First-principles data

r²SCAN predicts that the Mg₂HgZnS₄ (001) surface (I4̄2m) (terminated by half a layer of HgZn over 2 S) has an avg. surface energy γs of 0.65 J/m², an occupied surface-state level above the bulk VBM of 0.34 eV and an isotropic part of the mean tensile surface stress of -0.1 N/m.
r²SCAN+rVV10 predicts that the PdSe₂O₅ (100) surface (C2/c) (terminated by Se over 2 O) has a surface energy σ of 0.22 J/m².
HSE06 predicts that In on Ga's site next to interstitial F in wurtzite GaN (P63mc) (remark: In_Ga–F_i(+1) is lower with its parts further apart; In_Ga–F_i can rearrange into a lower defect; the host may rearrange around In_Ga–F_i(+1); F_i can rearrange into a lower defect) has an Eb for p-type limit, EF = Ev (positive = bound) of -0.10 eV.
HSE06 gives Ga on Hf's site next to Sc on Hf's site in HfZrO4 (Pc) (an ordered alloy) (remark: Ga_Hf–Sc_Hf(-4) can rearrange into a lower defect; some electrons of Ga_Hf–Sc_Hf(-4) may be the host's own; the host may rearrange around Ga_Hf–Sc_Hf(-4); shallow levels aren't counted) a minimum stable defect charge q of -4 e.
r²SCAN gives the SrMg₂O₃ (001) surface (Immm) (terminated by SrO over Mg, from the bulk band edges) a CBM depth below vacuum of -0.03 eV.
HSE06 gives the antifluorite K₂PtBr₆ (111) surface (terminated by KBr₃ over Pt, from the bulk band edges) an ionization potential (IP) of 6.92 eV.
HSE06 gives the C₁₂H₁₂BIN₈Pb (010) surface (P1̄) (terminated by I over N, from the bulk band edges) an ionization potential (IP) of 6.40 eV.
r²SCAN predicts that the CsCl-type CoSi (110) surface (Pm3̄m) (terminated by CoSi over CoSi) has a Co magnetic moment (topmost sites, within atomic spheres) of 0.76 Bohr magnetons.
r²SCAN+rVV10 with HSE06 band edges predicts that Nb on the Ti site in ilmenite-type TiSnO₃ (R3̄) has a N_unpaired (q = +1) of 0.00, a N_unpaired (q = 0) of 1 and a N_unpaired (q = -1) of 0.00.
r²SCAN+rVV10 with HSE06 band edges predicts that a H interstitial in Mg₄TeSe₃ (R3m) (in the growth that favours it most) (remark: further charges may be stable) has a defect formation energy E^f for a mid-gap Fermi level of 1.61 eV.
r²SCAN with HSE06 band edges predicts that an O vacancy in K₂Zr(BO₃)₂ (R3̄m) (in the growth that favours it most) has a defect formation energy ΔHD,q (q = +2, EF = EV) of -3.70 eV, a defect formation energy ΔHD,q (q = +1, EF = EV) of -0.94 eV, a defect formation energy ΔHD,q (q = 0, EF = EV) of 2.09 eV, a defect formation energy ΔHD,q (q = -1, EF = EV) of 7.01 eV and a defect formation energy ΔHD,q (q = -2, EF = EV) of 12.64 eV.
r²SCAN predicts that the Li₂Tm₃Ge₃ (001) surface (Cmcm) (terminated by Ge over Li) has a change in distance of the outermost Ge atoms from the slab midplane on relaxation of -0.10 Å.